Simulation summary

According to r²SCAN, YPd2Al in P6_3/mmc, hexagonal has a mean atomic volume of 19 Å³/atom. According to r²SCAN, Ba2GdBiO6 in R-3, rhombohedral has a mean atomic volume of 16 Å³/atom. According to r2SCAN+U, Li4Co3O8 in P4_132, cubic has a mean atomic volume of 9 Å³/atom. At the r2SCAN+U level, RbVF4 in Cmcm, orthorhombic shows a mean atomic volume of 16 Å³/atom.